Computed values

Compound; Space group; Case; Method; Remark; Result
amorphous In-Ga-Zn oxide (In:Ga:Zn = 3:2:1); -; In atom (bonded to 5 O at 2.07 to 2.30 Å) (the highest in coupling of 3 such), defect-free, quenched sample 3; LAK on r2SCAN geometries; "such values missed their lab check, which had only other elements; a learned potential made the glass"; C_Q(¹¹⁵In) 243 MHz
(0001) surface of GaN with three quarters of the topmost gallium atoms capped by OH and the remainder by H2O; -; etch step *Ga + *OH + HF(g) + HF(g) → *Ga-F + HF(g) + H2O(g) (HF turning OH into H2O, with a second HF as the proton's relay), 1.05 nm² surface cell; RPBE//r2SCAN+rVV10; "not checked against measurements; the polar slab has an unscreened field; the surface is metastable, as it has a lower form"; "ΔE (separated reactants → separated products) -0.40 eV; reaction energy ΔE = E(separated products) − E(separated reactants), best site found -0.47 eV; energy of the adsorbed products relative to the separated reactants, before desorption -0.13 eV; desorption energy of the two gaseous products together -0.27 eV"
gaseous Sc(iPr)Cl2; -; name: dichloro(isopropyl)scandium; binary-encounter-Bethe (BEB) theory on Hartree-Fock orbitals with an ωB97M-V threshold; not checked against measurements; "total electron-impact ionization cross section at 10 eV 0.192 Å²; total electron-impact ionization cross section at 12 eV 0.520 Å²; total electron-impact ionization cross section at 15 eV 2.41 Å²; total electron-impact ionization cross section at 20 eV 6.53 Å²; total electron-impact ionization cross section at 30 eV 12.1 Å²; total electron-impact ionization cross section at 50 eV 16.6 Å²"
gaseous TaI3; -; name: tantalum triiodide; binary-encounter-Bethe (BEB) theory on G0W0 levels//ωB97X-D3(BJ); "not checked against measurements; a ground state's spin is unsure"; "total electron-impact ionization cross section at 50 eV 22.2 Å²; total electron-impact ionization cross section at 70 eV 21.7 Å²; total electron-impact ionization cross section at 100 eV 19.8 Å²; total electron-impact ionization cross section at 200 eV 14.4 Å²; total electron-impact ionization cross section at 500 eV 7.90 Å²; total electron-impact ionization cross section at 1000 eV 4.66 Å²"
gas-phase protolysis Co(acac)2 + (CH3)3CNH2 → Co((CH3)3CNH)(acac) + Hacac; -; Hacac: acetylacetone (enol), acac: acetylacetonate; PW6B95-D3(BJ)//ωB97X-D3(BJ); the same calculation in ωB97M-V missed its lab check on transition metals' reaction enthalpies; ΔHr(T = 298 K) 147.3 kJ mol⁻¹
hydroxylated α-Al2O3(0001), with 15.3 bridging OH per nm²; -; "Al atom (in AlBr; bonded to Br, and to 3 O of the surface) of the adsorbed product of the step O-H* + O-AlBr2* → (O)2AlBr* + HBr (earlier: AlBr3 monomer binds at O-H and loses Br as HBr), coverage 0.73 per nm²"; r2SCAN ΔSCF on r2SCAN+rVV10 geometries; "its lab check passed, but had no case like this; its calibration, in a metal, may not carry over; the product may have lower forms"; Al 2p3/2 BE (vs. E_vac of the adsorbate-free surface, one-point calibration to experiment) 77.88 eV
am-Ga2O3; -; "Ga atom (bonded to 4 O; 3.64 Å from the defect) at interstitial H (charge -1; as H on metal; nearest metals Ga at 1.6 Å, Ga at 1.8 Å, Ga at 2.8 Å, Ga at 2.8 Å and Ga at 3.0 Å)"; LAK on r2SCAN geometries; "such values missed their lab check; a learned potential made the glass; usually not the lowest form at this charge; includes a lasting rearrangement of the glass"; ⁷¹Ga quadrupolar coupling constant C_Q 19.4 MHz
adsorbate-free Ru(0001) surface; -; ordered monolayer of C6H6O (R-OH → RO* + ½ H2, R = phenyl); r2SCAN+rVV10 on rev-vdW-DF2 geometries; "this kind of calculation missed its lab check; at one density or more, a ring has leant over, and binds through its carbons"; most favourable monolayer density in terms of energy per molecule (of 3.17, 3.97 and 4.54) 3.97 molecules/nm²
cubic ZnTe; -; H_i, defects of charge -1, ignoring scattering from mobile carriers; PBEsol (partly with r2SCAN force constants) + T-matrix and Boltzmann transport; "the same calculation in r2SCAN missed its lab check on dopants that give free carriers; the defect's scattering is probably a little low; rough, as an atom is too loosely held to be harmonic"; "threshold defect concentration (10% decrease in lattice thermal conductivity κ_lat, 300 K) 1e+18 cm^-3; threshold defect concentration (50% decrease in lattice thermal conductivity κ_lat, 300 K) 3.8e+19 cm^-3"
S(O)2(OH)(OOH) + SiH(SiH3)(OSiH3)2 reaction yielding H2SO4 + Si(OH)(SiH3)(OSiH3)2 in water; -; solutes in molecular (undissociated) form, 1 M in pure water, implicit solvation only; LC-ωPBE-D3(BJ)/SMD//B3LYP-D4; checked against only a few measurements; free energy of reaction ΔGr (T = 25 °C) -474.7 kJ mol⁻¹
diamond cubic Si; Fd-3m; Au on Si's site next to Ge on Si's site, net spin 3 μB at charge 0 and 2 μB at charge -1, in a metastable form at charge -1; HISS; "the spin is unsure; the pair isn't bound at some charges"; "mass-weighted atomic displacement between the relaxed 0 and -1 charge states 2.42 amu^½ Å; largest atomic displacement between the 0 and -1 charge states 0.12 Å"
symmetrically dimerized bare diamond(100)(2×1) surface; -; "surface C atom (bonded to H and 3 C; 0.1 Å above the adsorbate-free surface's top heavy atom) beside reacted acetylacetone (enol) (split into C5H7O2 (on C) and H (on C)), surface coverage 0.99 nm⁻²"; PBEsol ΔSCF on r2SCAN+rVV10 geometries; other products may be lower; "C 1s BE (vs. E_vac of the adsorbate-free surface, one-point calibration to experiment) 290.27 eV; C 1s BE shift from the substrate signal -0.80 eV"